Calculated properties

r²SCAN+rVV10 run on 5-layer MoSe2 in AbA CaC BcB CaC AbA stacking, bottom-up stacking notation, uppercase anions (remark: not checked against measurements) finished: electrostatic potential offset of layer 5 relative to layer 4 (averaged over each layer's atoms, layers labelled from the bottom) = -55.6 mV, electron transfer into layer 5 from the underlying layer 4 = 1.57 ×10¹² cm⁻²